Q: What does DFT (r2SCAN) give for the (100) surface of LaMgZn2 [Fm-3m] (ending in half a plane of Zn over LaMg)?
A: The Δz of surface Zn (positive away from the slab center) is 0.02 angstrom.

Task: estimate the r²SCAN+rVV10 result for a random substitutional alloy of W0.048Hf0.952Se2 [P-3m1].
Answer: volume 25.0 Å3/atom

Q: What does r²SCAN+U give for the (001) surface plane of Y2MgVO6 [P21/c] (Y2O2 termination above 2 O and, on the other side, 2 O termination above MgV)?
A: The γ_avg is 1.57 J/m2, the energy of filled surface states above the top of the valence band is 0.54 eV and the average tensile surface stress (τ11 + τ22)/2 is 0.9 N/m.

Task: estimate the DFT (r2SCAN) result for the (0001) surface plane of MgIr3Si7 [R-3c] (3 Si termination above Ir3Si).
Answer: work function φ 4.74 eV

Task: estimate the DFT (r2SCAN) result for the (101) surface of BaNb7O9 [P4/mmm] (ending in half a plane of O over Nb2O2).
Answer: mean tensile surface stress (τ11 + τ22)/2 1.3 N/m

Task: estimate the r²SCAN+rVV10 result for the (121) surface of Sr3AsN [Pnma] (ending in Sr (out of 4 Sr) over 3 Sr (out of 4 Sr) and Sr).
Answer: Δz of surface Sr (positive away from the slab center) -0.23 angstrom

Q: What does DFT (r2SCAN) give for V_{Hf}-mediated Ta_{Hf} diffusion in HfO2 [P21/c] (monoclinic, q = -3)?
A: The migration barrier along [0 0 1] is 3.43 eV, the maximum saddle-point energy of jumps in which the solute moves is 3.43 eV, the upper-bound migration barrier for 2D percolation within the (1 0 0) plane is 3.69 eV and the migration barrier ΔEm in all three dimensions (upper limit) is 4.37 eV.

Task: estimate the DFT (r2SCAN) result for the (110) surface plane of HfTi4N4 [I4/m] (TiN termination above TiN and TiN).
Answer: work function φ 2.71 eV

Task: estimate the DFT (r2SCAN) result for the (0001) surface plane of NaLuS2 [R-3m] (half a plane of Na termination above S).
Answer: Δz of surface Na (positive away from the slab center) -0.42 angstrom

Q: What does hybrid DFT (HSE06) give for the As–Si complex (As_{Ge}–Si_{Ge}) in rutile GeO2?
A: The pair binding energy (positive if bound) for Fermi level at the valence band maximum is 0.02 eV, the pair binding energy (positive if bound) for Fermi level in the middle of the gap is 0.02 eV, the pair binding energy (positive if bound) for Fermi level at the conduction band minimum is 0.22 eV and the pair binding energy (positive if bound) for neutral defects is 0.02 eV.

Task: estimate the r²SCAN+rVV10 result for the (010) surface plane of BiSbO3 [Pnnm] (Bi termination above O).
Answer: surface energy σ 0.20 J/m2

Q: What does DFT (r2SCAN) give for the (10-14) surface plane of TiMoC2 [R-3m] (TiMoC2 termination above TiMoC2)?
A: The Δz of surface C (positive away from the slab center) is 0.04 angstrom, the Δz of surface Mo (positive away from the slab center) is -0.18 angstrom and the Δz of surface Ti (positive away from the slab center) is -0.09 angstrom.